We ran rev-vdW-DF2 on the reaction RhO(Cp)* → Rh(Cp)* + O* on Rh(100) (remark: the barrier may be far too high, as the path may not begin at the reactant's lowest pose) and found that its d(Rh–O) at the transition state for the bond being cleaved is 2.33 angstrom, its ν‡ (magnitude of the imaginary frequency, fixed slab) is 178 cm-1, its net QTAIM charge on the adsorbate in the transition state is -0.81 e and its ΔZPE‡ (forward) is -0.04 eV.